HSE06 gives In2Al2P3Sb (R3m) (-1% biaxial strain in the (11-20) plane) an a of 4.119 Å, a unit-cell parameter c of 40.17 Å, a volumetric mass density of 4.170 g/cm3, an average distance from each atom to its closest neighbor of 2.448 Å, a shortest P–X distance (X in the first shell) of 2.346 Å and a maximum first-shell bond length around phosphorus of 2.540 Å.